We ran HSE06 on LuScGe2O7 [C2] and found that its calculated band gap is 5.88 eV.
We ran HSEsol on an Al substitutional on B (Al_B) in a sheet of BAs (boron monoarsenide) (substituted fraction x = 1/16) (remark: doubtful: the step to a band edge, which was taken from another method's bands, may not hold here) and found that its electron affinity is 3.85 eV.
We ran PBE on a neutral Cu interstitial in ScAlN2 [P3m1] (36-atom cell) and found that its net spin moment of the cell is 1 μB and its largest spin moment on one atom is 0.145 μB.
When ordered Sn0.8Ge0.2S0.6Te0.4 [R3m, #160] is calculated with PBEsol, the energy of formation is -0.34 eV per atom.
When a neutral Ge vacancy defect (v_Ge) in rutile germanium(IV) oxide (supercell of 24 atoms) is calculated with LAK, the net spin moment of the cell is 4 μB and the largest spin moment on one atom is 0.528 μB.
When the (001) surface plane of MnP-type palladium monosilicide (slab thickness = 9.1 Å) is calculated with PBEsol, the density of states within about 0.2 eV of the Fermi level is 0.453 states/eV per atom.
When ordered Pd2Ge0.5Si0.5 [C2/m, #12] is calculated with PBE (remark: doubtful: it includes the strain energy of another functional's geometry), the energy of formation is -0.47 eV per atom.
We ran SevenNet-l3i5 (machine-learned potential) on the (010) surface of YCN [C2/m] (5.6 Å film) and found that its surface energy is 1.05 J/m².
When In6N5P [P3m1] is calculated with GFN1-xTB (tight binding), the bulk modulus is 71 GPa.
We ran PBEsol on TiSiO4 [Cmmm] (remark: doubtful) and found that its mean electronic relative permittivity is 5.739 and its long-wavelength refractive index (mean over directions) is 2.396.
When the (100) surface plane of ordered Ga0.4Al0.6As [I-4m2, #119] (slab thickness = 6.1 Å) is calculated with PBE, the surface energy is 0.70 J/m².
When the (11-20) surface of AuAg [R-3m] (5.9 Å film) is calculated with PET-OMat-S (machine-learned potential), the surface energy is 0.84 J/m².